Within GGA-PBEsol, As substituting for Si at the Σ3 (111)[1-10] symmetric tilt grain boundary in diamond-cubic Si (charge state q = +1, one solute per 1.16 nm² of boundary) (remark: not checked against measurements; no finite-size charge correction) is found to have an E_seg at the most favorable segregation site, relative to a substitutional site in bulk Si (negative if bound) of -0.02 eV.

Si2H6* dissociating to SiH3SiH2* + H* on Rh(111) at 2.5 Me-amd/nm² (1.57 nm² cell, Me-amd: N,N'-dimethylacetamidinate) was studied in r²SCAN+rVV10//rev-vdW-DF2 (remark: the same calculation in rev-vdW-DF2 missed its lab check on clean surfaces' barriers; it may split as it lands; the saddle has no imaginary mode on a rigid slab; the saddle is mainly another motion than the bond's breaking; the slab's lower magnetic state isn't used; further bonds break past the saddle), where its energy barrier for the surface reaction from the adsorbed initial state equals 0.14 eV.